crystal	space group	system	method	remark	result
Y2HfSiO7	Cm	-	MACE-MPA-0 (machine-learned potential)	-	lowest optical phonon frequency at Γ (imaginary shown as negative) 89.55 1/cm
trigonal TiAlN2	P3m1	-	PET-OMat-S (machine-learned potential)	without LO-TO splitting	top zone-centre optical mode 675 1/cm
tetragonal CuAgI2	P-4m2	-	DFT (PBE)	doubtful: the cell and its end members may not have kept one structure	ΔH_mix relative to CuI (F-43m) and AgI (F-43m) 8.576 meV per atom
Bi3Se4	R-3m	P substituting for Se (6-fold site), 25% P	optB88-vdW	-	mean density of states in a window of roughly ±0.4 eV centred on E_F 0.037 states/eV per atom